Calculations on HfTiGe [Ima2] with HSE12s yield a polycrystalline longitudinal sound velocity of 5.437 km/s, a shear sound speed (polycrystalline) of 3.246 km/s and an elastic-constant Debye temperature TD of 410.3 K. Calculations on cubic BaKAs [F-43m, #216] with PET-OMat-S (machine-learned potential) yield a polycrystalline longitudinal sound velocity of 2.978 km/s, a shear sound speed (polycrystalline) of 1.513 km/s and an elastic-constant Debye temperature TD of 146.9 K. With PBEsol, we obtain for triclinic Ag2Hf2ScY [P-1, #2] a polycrystalline longitudinal sound velocity of 3.744 km/s, a shear sound speed (polycrystalline) of 1.858 km/s and an elastic-constant Debye temperature TD of 224.4 K. With PET-OMAD-S (machine-learned potential), we obtain for monoclinic GaAlIn2P2Sb2 [Cm, #8] a polycrystalline longitudinal sound velocity of 4.341 km/s, a shear sound speed (polycrystalline) of 2.343 km/s and an elastic-constant Debye temperature TD of 260.3 K. Calculations on CrRh5 [Cmmm] with PBEsol yield a polycrystalline longitudinal sound velocity of 6.564 km/s, a shear sound speed (polycrystalline) of 3.814 km/s and an elastic-constant Debye temperature TD of 533.3 K. Calculations on WMo2Cr [F-43m] with BEEF-vdW yield a polycrystalline longitudinal sound velocity of 5.968 km/s, a shear sound speed (polycrystalline) of 3.191 km/s and an elastic-constant Debye temperature TD of 430.8 K. With PET-OMat-S (machine-learned potential), we obtain for orthorhombic InAl3P3Sb [Pmm2, #25] a polycrystalline longitudinal sound velocity of 5.720 km/s, a shear sound speed (polycrystalline) of 3.233 km/s and an elastic-constant Debye temperature TD of 369.7 K. With PBEsol, we obtain for trigonal Cu9Pd2Li [P-3m1, #164] a polycrystalline longitudinal sound velocity of 4.953 km/s, a shear sound speed (polycrystalline) of 2.433 km/s and an elastic-constant Debye temperature TD of 355.3 K.